UAgNa2Cl8 (space group P2/m, monoclinic); r²SCAN+U; electron density of states mass 18 m_e; effective density of conduction states at 300 K 1.9e+21 per cm³; distance to the next conduction band of its spin 0.00 eV; hole mass 2.7 m_e; hole density of states mass 5.0 m_e; effective density of valence states at 300 K 2.8e+20 per cm³
Ca2CoAlO5 (space group P1); r²SCAN+U; electron density of states mass 2.0 m_e; effective density of conduction states at 300 K 6.9e+19 per cm³; distance to the next conduction band of its spin 4.91 eV; distance to the conduction bottom of the other spin 0.20 eV; hole mass 1.3 m_e; hole density of states mass 3.0 m_e